gas-phase ligand-exchange reaction RuHCl₃ + BH₃ → RuH₂Cl₂ + BH₂Cl by ωB97X-D3(BJ) => d(Ru–H) of the new bond in the first product 1.54 angstrom, MBO of the newly formed Ru–H bond in product 1 0.95, Hirshfeld charge q(Ru) in the first product 0.44 e